Crystal & Space group & System & Theory & Remark & Result \\
\hline
BIT & Pc & mobile holes (h⁺) & HSE06 + SOC & - & Seebeck coefficient at 600 K (doping 1e+18 per cm³) 754 μV/K; Seebeck coefficient at 600 K (doping 1e+19 per cm³) 556 μV/K; Seebeck coefficient at 600 K (doping 1e+20 per cm³) 358 μV/K; Seebeck coefficient at 600 K (doping 1e+21 per cm³) 160 μV/K \\
Ga1 H8 Li1 N4 & P2$_{1}$ & electrons in the conduction band & HSE06 + SOC & - & Seebeck coefficient at 600 K (doping 1e+18 per cm³) -487 μV/K; Seebeck coefficient at 600 K (doping 1e+19 per cm³) -292 μV/K; Seebeck coefficient at 600 K (doping 1e+20 per cm³) -120 μV/K \\
F1 P3 Sr5 & P6$_{3}$/mcm & mobile holes (h⁺) & r²SCAN + SOC & - & Seebeck coefficient at 600 K (doping 1e+18 per cm³) 423 μV/K; Seebeck coefficient at 600 K (doping 1e+19 per cm³) 232 μV/K; Seebeck coefficient at 600 K (doping 1e+20 per cm³) 86 μV/K \\
Cu3 P1 S1 Se3 & Cm & mobile holes (h⁺) & HSE06 + SOC & - & Seebeck coefficient at 600 K (doping 1e+18 per cm³) 602 μV/K; Seebeck coefficient at 600 K (doping 1e+19 per cm³) 406 μV/K; Seebeck coefficient at 600 K (doping 1e+20 per cm³) 233 μV/K; Seebeck coefficient at 600 K (doping 1e+21 per cm³) 119 μV/K \\
Al2 Ge1 O4 & Ama2 & mobile holes (h⁺) & HSE06 + SOC & - & Seebeck coefficient at 600 K (doping 1e+18 per cm³) 774 μV/K; Seebeck coefficient at 600 K (doping 1e+19 per cm³) 576 μV/K; Seebeck coefficient at 600 K (doping 1e+20 per cm³) 378 μV/K; Seebeck coefficient at 600 K (doping 1e+21 per cm³) 185 μV/K \\
Bi1 Mg2 O6 Y1 & R3 & mobile holes (h⁺) & r²SCAN + SOC & The holes are so heavy that they may hop rather than move in bands, which the calculation assumes & Seebeck coefficient at 600 K (doping 1e+18 per cm³) 882 μV/K; Seebeck coefficient at 600 K (doping 1e+19 per cm³) 683 μV/K; Seebeck coefficient at 600 K (doping 1e+20 per cm³) 485 μV/K; Seebeck coefficient at 600 K (doping 1e+21 per cm³) 286 μV/K \\
Ag1 F5 Sn1 & C2/c & electrons in the conduction band & r²SCAN + SOC & - & Seebeck coefficient at 600 K (doping 1e+18 per cm³) -501 μV/K; Seebeck coefficient at 600 K (doping 1e+19 per cm³) -306 μV/K; Seebeck coefficient at 600 K (doping 1e+20 per cm³) -129 μV/K \\
Ca1 O12 Pd3 Ti4 & Im$\bar{3}$ & electrons in the conduction band & r²SCAN + SOC & The undoped crystal's own electrons and holes change the coefficient by 10 μV/K or more up to 10¹⁸ per cm³ at 600 K and up to 10¹⁹ at 900 K, and the second set's often at heavier doping and lower temperature too. Those values hang on the gap, and on giving electrons and holes the same relaxation time. r2SCAN usually makes a gap too narrow. HSE06 gives these bands a gap of 2.12 eV & Seebeck coefficient at 600 K (doping 1e+18 per cm³) -683 μV/K; Seebeck coefficient at 600 K (doping 1e+19 per cm³) -572 μV/K; Seebeck coefficient at 600 K (doping 1e+20 per cm³) -377 μV/K; Seebeck coefficient at 600 K (doping 1e+21 per cm³) -191 μV/K \\
Ca1 Ga2 O6 Sn1 & R$\bar{3}$ & electrons in the conduction band & HSE06 + SOC & - & Seebeck coefficient at 600 K (doping 1e+18 per cm³) -454 μV/K; Seebeck coefficient at 600 K (doping 1e+19 per cm³) -260 μV/K; Seebeck coefficient at 600 K (doping 1e+20 per cm³) -98 μV/K \\
Ag1 Bi1 S3 Sn1 & P2$_{1}$/m & mobile holes (h⁺) & r²SCAN + SOC & The undoped crystal's own electrons and holes change the coefficient by 10 μV/K or more up to 10¹⁸ per cm³ at 900 K, and the second set's often at heavier doping and lower temperature too. Those values hang on the gap, and on giving electrons and holes the same relaxation time. r2SCAN usually makes a gap too narrow. HSE06 gives these bands a gap of 1.23 eV & Seebeck coefficient at 600 K (doping 1e+18 per cm³) 618 μV/K; Seebeck coefficient at 600 K (doping 1e+19 per cm³) 421 μV/K; Seebeck coefficient at 600 K (doping 1e+20 per cm³) 232 μV/K; Seebeck coefficient at 600 K (doping 1e+21 per cm³) 83 μV/K \\
scandium orthoniobate & Pnc2 & mobile holes (h⁺) & HSE06 + SOC & The holes are so heavy that they may hop rather than move in bands, which the calculation assumes & Seebeck coefficient at 600 K (doping 1e+18 per cm³) 842 μV/K; Seebeck coefficient at 600 K (doping 1e+19 per cm³) 643 μV/K; Seebeck coefficient at 600 K (doping 1e+20 per cm³) 445 μV/K; Seebeck coefficient at 600 K (doping 1e+21 per cm³) 249 μV/K \\
niobium oxide phosphate & Pna2$_{1}$ & electrons in the conduction band & r²SCAN + SOC & - & Seebeck coefficient at 600 K (doping 1e+18 per cm³) -720 μV/K; Seebeck coefficient at 600 K (doping 1e+19 per cm³) -521 μV/K; Seebeck coefficient at 600 K (doping 1e+20 per cm³) -322 μV/K; Seebeck coefficient at 600 K (doping 1e+21 per cm³) -113 μV/K \\
copper germanium selenide & Cc & electrons in the conduction band & r²SCAN + SOC & The undoped crystal's own electrons and holes change the coefficient by 10 μV/K or more up to 10¹⁸ per cm³ at 300 K, up to 10²⁰ at 600 K and up to 10²⁰ at 900 K, and the second set's often at heavier doping and lower temperature too. Those values hang on the gap, and on giving electrons and holes the same relaxation time. r2SCAN usually makes a gap too narrow. HSE06 gives these bands a gap of 0.42 eV & Seebeck coefficient at 600 K (doping 1e+18 per cm³) -45 μV/K; Seebeck coefficient at 600 K (doping 1e+19 per cm³) -87 μV/K; Seebeck coefficient at 600 K (doping 1e+20 per cm³) -150 μV/K; Seebeck coefficient at 600 K (doping 1e+21 per cm³) -64 μV/K \\
La2 N4 W1 & Fddd & mobile holes (h⁺) & r²SCAN + SOC & - & Seebeck coefficient at 600 K (doping 1e+18 per cm³) 766 μV/K; Seebeck coefficient at 600 K (doping 1e+19 per cm³) 568 μV/K; Seebeck coefficient at 600 K (doping 1e+20 per cm³) 372 μV/K; Seebeck coefficient at 600 K (doping 1e+21 per cm³) 187 μV/K \\
As1 Se1 Si1 & Pnna & electrons in the conduction band & r²SCAN + SOC & - & Seebeck coefficient at 600 K (doping 1e+18 per cm³) -720 μV/K; Seebeck coefficient at 600 K (doping 1e+19 per cm³) -522 μV/K; Seebeck coefficient at 600 K (doping 1e+20 per cm³) -325 μV/K; Seebeck coefficient at 600 K (doping 1e+21 per cm³) -133 μV/K \\
As1 O5 P1 & P2$_{1}$2$_{1}$2$_{1}$ & electrons in the conduction band & HSE06 + SOC & - & Seebeck coefficient at 600 K (doping 1e+18 per cm³) -494 μV/K; Seebeck coefficient at 600 K (doping 1e+19 per cm³) -299 μV/K; Seebeck coefficient at 600 K (doping 1e+20 per cm³) -125 μV/K \\